Simulation summary

DFT-r2SCAN gives C3 Ca2 P2 Sr2 Yb1 (Pnma) a shear modulus of 36 GPa and a Young's modulus of 89 GPa.

DFT-r2SCAN gives Ho1 O1 P1 Zn1 (R$\bar{3}$m) a volume of 16.1 Å³/atom.

DFT-r2SCAN predicts that CuInSi2P4 (I-4) has a volume of 19.5 Å³/atom.

r²SCAN+rVV10 gives B1 F1 Mg2 N2 (P$\bar{6}$m2) a bulk modulus of 93 GPa.